Computed values

According to r2SCAN+D3(BJ)-ATM, titanium-site molybdenum ($\mathrm{Mo_{Ti}}$) (13-fold site) in tetragonal Ti$_4$In$_2$C in I4$_1$/amd (1/16 substitution) has a density of states N(E) averaged over approximately E$_F$ ± 0.4 eV of 0.678 states/eV per atom.

At the GGA-PBEsol level, a neutral calcium-on-lanthanum antisite defect ($\mathrm{Ca_{La}}$) in tetragonal CaLaY$_2$Ru in P4/mmm (30-site supercell) shows a density of states N(E) averaged over approximately E$_F$ ± 0.4 eV of 1.005 states/eV per atom.

According to HSE, Mg5Rh2Pt in Pbam has a density of states N(E) averaged over approximately E$_F$ ± 0.4 eV of 0.313 states/eV per atom.

At the DFT-LDA level, the neutral germanium vacancy ($\mathrm{V_{Ge}}$) in tetragonal NbWGeSi$_3$ in P4mm (24-site supercell) shows a density of states N(E) averaged over approximately E$_F$ ± 0.4 eV of 0.441 states/eV per atom.

According to r²SCAN, a neutral Y vacancy (site 2 of 2) in Y3MoC3 in Cmcm (28-atom cell) has a density of states N(E) averaged over approximately E$_F$ ± 0.4 eV of 0.262 states/eV per atom.

According to GGA-PBEsol, rhodium-site nickel ($\mathrm{Ni_{Rh}}$) in cubic Nb$_3$Rh in Pm-3n (1/8 substitution) has a density of states N(E) averaged over approximately E$_F$ ± 0.4 eV of 0.943 states/eV per atom.

According to BEEF-vdW, BaZn3P3 in Pm-3n has a density of states N(E) averaged over approximately E$_F$ ± 0.4 eV of 0.182 states/eV per atom.

At the r2SCAN-L level, the neutral phosphorus vacancy ($\mathrm{V_{P}}$) in monoclinic In$_6$P$_2$As$_3$Sb in P2/m (24-site supercell) shows a density of states N(E) averaged over approximately E$_F$ ± 0.4 eV of 0.347 states/eV per atom.

According to SOGGA, tetragonal ScPd$_6$Bi in P4/mmm has a density of states N(E) averaged over approximately E$_F$ ± 0.4 eV of 0.388 states/eV per atom.

According to HSE, arsenic-site selenium ($\mathrm{Se_{As}}$) in tetragonal La$_2$PdZnAs$_2$O$_2$ in P-4m2 (1/8 substitution) has a density of states N(E) averaged over approximately E$_F$ ± 0.4 eV of 0.224 states/eV per atom.

At the HSE level, skutterudite LaRu$_4$As$_{12}$ shows a density of states N(E) averaged over approximately E$_F$ ± 0.4 eV of 0.270 states/eV per atom.

According to r2SCAN+rVV10, NiAgAl3 in R3m has a density of states N(E) averaged over approximately E$_F$ ± 0.4 eV of 0.472 states/eV per atom.